r2SCAN run on AlCo3U2 (P63/mmc, hexagonal) finished: enthalpy of formation = -0.21 eV per atom
r2SCAN run on HgAgCa2F8 (P-1, triclinic) finished: enthalpy of formation = -2.84 eV per atom
r²SCAN+rVV10 run on Sn4Cs3Cl12 (Im-3m, cubic) finished: enthalpy of formation = -1.59 eV per atom
r2SCAN run on CuPd15Fe4 (P4/mmm, tetragonal) finished: enthalpy of formation = -0.14 eV per atom
r²SCAN+U run on Sr10CuFe4O20 (I4/m) finished: enthalpy of formation = -2.44 eV per atom
r2SCAN run on Mn3Zr (R-3m, rhombohedral) finished: enthalpy of formation = -0.08 eV per atom
r²SCAN+rVV10 run on C15H10F5NO (Cc) finished: enthalpy of formation = -0.39 eV per atom
r²SCAN+U run on Hf2Ce5O12 (C2/m, monoclinic) finished: enthalpy of formation = -3.86 eV per atom
r²SCAN+rVV10 run on CeBaBr6 (Cc, monoclinic) finished: enthalpy of formation = -2.00 eV per atom
r2SCAN run on AlNiV3 (P21/m, monoclinic) finished: enthalpy of formation = -0.26 eV per atom
r2SCAN run on GaZnPtCo (F-43m, cubic) finished: enthalpy of formation = -0.40 eV per atom
r²SCAN+rVV10 run on Np2LiRb3S6 (C2/m, monoclinic) finished: enthalpy of formation = -1.73 eV per atom
r²SCAN+rVV10 run on C20H19ClN2O (P1) finished: enthalpy of formation = -0.12 eV per atom
r2SCAN run on FeTiSb (Pnma, orthorhombic) finished: enthalpy of formation = -0.27 eV per atom
r2SCAN run on InY4Si (P21/m, monoclinic) finished: enthalpy of formation = -0.54 eV per atom
r2SCAN run on Ga6Zn8Ag (R-3, rhombohedral) finished: enthalpy of formation = 0.12 eV per atom
r2SCAN run on SnZn3Y2 (Fmmm, orthorhombic) finished: enthalpy of formation = -0.55 eV per atom
r²SCAN+rVV10 run on Tl2MnZr2S6 (C2/m) finished: enthalpy of formation = -1.33 eV per atom
r2SCAN run on Ga4Cu6La (P-6m2, hexagonal) finished: enthalpy of formation = -0.26 eV per atom
r²SCAN+U run on Co3TeO6 (C2/c, monoclinic) finished: enthalpy of formation = -1.30 eV per atom
r²SCAN+U run on Cu3PbTeO7 (Pnma, orthorhombic) finished: enthalpy of formation = -1.05 eV per atom
r2SCAN run on Pu3O4Te (P4/mmm, tetragonal) finished: enthalpy of formation = -3.19 eV per atom
r²SCAN+rVV10 run on Sc2BiCs3Te6 (C2/m, monoclinic) finished: enthalpy of formation = -1.23 eV per atom
r²SCAN+rVV10 run on C3H3KO3 (P21/c) finished: enthalpy of formation = -0.90 eV per atom
r2SCAN run on Mn2Ti3 (P4/mmm, tetragonal) finished: enthalpy of formation = -0.07 eV per atom
r²SCAN+rVV10 run on PaBaK2Te4 (P2/m, monoclinic) finished: enthalpy of formation = -1.46 eV per atom
r2SCAN run on Ni15VGe4 (P4/mmm, tetragonal) finished: enthalpy of formation = -0.24 eV per atom
r2SCAN run on La3Co2C2N3 (I4/mmm, tetragonal) finished: enthalpy of formation = -0.78 eV per atom
r²SCAN+rVV10 run on Cd2HgCs2Se4 (C2/m, monoclinic) finished: enthalpy of formation = -0.91 eV per atom
r²SCAN+rVV10 run on PaPb2LiS5 (Cmc21, orthorhombic) finished: enthalpy of formation = -1.24 eV per atom
r2SCAN run on NiRuP4 (P2/m) finished: enthalpy of formation = -0.50 eV per atom
r2SCAN run on Ni4HoAs2 (P42/mnm, tetragonal) finished: enthalpy of formation = -0.66 eV per atom